First-principles data

Task: estimate the DFT-PBEsol result for Ge2SiN4 (Cc, No. 9) (-1.5% isotropic strain within the (001) plane) (remark: doubtful).
Answer: strain energy 7.145 meV atom⁻¹

Q: What does DFT-PBE give for Zn4S3Se (P3m1) (+3.6% shear strain between [0001] and [1-100])?
A: The strain energy is 2.280 meV atom⁻¹ and the shear stress is 0.968 GPa.